Simulation summary

With r2SCAN+rVV10 with HSE06 band edges, we obtain for 2H-AgAlO<sub>2</sub>(11-20) contacted by kagome CoSn(10-10) (remark: this method failed a lab check: a barrier's change between two metals on one substrate) a φ<sub>Bn</sub> of 0.74 eV and a φ<sub>Bp</sub> of 2.14 eV.

With r²SCAN, we obtain for V on α-Ga2O3(0001) an interfacial energy of -3.12 J/m².

With r2SCAN+rVV10, we obtain for an orthorhombic YF<sub>3</sub>(010)/orthorhombic Ba<sub>5</sub>Sb<sub>4</sub>(201) stack a work of separation per unit area of 0.73 J/m², a minimum distance across the interface d<sub>min</sub> of 2.48 Å and an interface dipole potential of 0.69 eV.

Calculations on a largely disordered Ba<sub>3</sub>Mo electrode on a-Al<sub>2</sub>O<sub>3</sub>, with 7 O/nm² at the interface with r²SCAN (remark: a learned potential made the glass) yield a vacuum work function of the separated metal slab of 2.493 eV.

Calculations on a film of Pb(111) on WSi<sub>2</sub>(001) (molybdenum disilicide type) with r2SCAN+rVV10 yield an interface separation energy of 1.56 J/m², a work of adhesion W<sub>ad</sub> (at most 2γ_metal) of 0.93 J/m², a contact angle (CA) of 0 deg and an interlayer distance at the interface of 2.23 Å.

With r2SCAN+rVV10 with HSE06 band edges, we obtain for the tetragonal InGaAs<sub>2</sub>(100) [zincblende (110)]/cubic ScF<sub>3</sub>(110) heterointerface a VBM of InGaAs<sub>2</sub> relative to ScF<sub>3</sub> of 6.33 eV and a CBM of InGaAs<sub>2</sub> relative to ScF<sub>3</sub> of -1.90 eV.

With r2SCAN+rVV10 with dielectric-dependent hybrid r2SCAN band edges, we obtain for the cubic CdSe(110)/tetragonal AlInAs<sub>2</sub>(100) [zincblende (110)] heterointerface (remark: not checked against measurements) a VBM of CdSe relative to AlInAs<sub>2</sub> of -0.95 eV and a CBM of CdSe relative to AlInAs<sub>2</sub> of -0.79 eV.

With r2SCAN+rVV10 with HSE06 band edges, we obtain for P21/m Zn3Mo2O9(10-2) on I-42m Zr3GeO8(001) a VBM of Zn<sub>3</sub>Mo<sub>2</sub>O<sub>9</sub> relative to Zr<sub>3</sub>GeO<sub>8</sub> of 0.94 eV and a CBM of Zn<sub>3</sub>Mo<sub>2</sub>O<sub>9</sub> relative to Zr<sub>3</sub>GeO<sub>8</sub> of -0.37 eV.

With r2SCAN+rVV10, we obtain for a tetragonal AlInAs<sub>2</sub>(001) [zincblende (100)]/γ-Li<sub>3</sub>PO<sub>4</sub>(101) stack a work of separation per unit area of 0.77 J/m², a minimum distance across the interface d<sub>min</sub> of 2.20 Å and an interface dipole potential of 1.06 eV.

Calculations on P-6m2 WN(10-10) on F-43m GaN(100) with r2SCAN+rVV10 with HSE06 band edges (remark: this method failed a lab check: a barrier's change between two metals on one substrate) yield a φ<sub>Bn</sub> of 1.28 eV and a φ<sub>Bp</sub> of 1.73 eV.

Calculations on C<sub>49</sub>-TiSi<sub>2</sub> on a Si(111) substrate, with Pt segregated at the interface with r²SCAN yield an interfacial energy of 0.82 J/m².

With r²SCAN, we obtain for C54-TiSi<sub>2</sub>(010)/Si(001) interface with C substituted for Si (1.35×10¹⁴ per cm²) (remark: another sort of site lies lower; an idealized interface; this method failed its lab check) a ΔΦ<sub>Bn</sub> (doped − undoped) of 0.06 eV.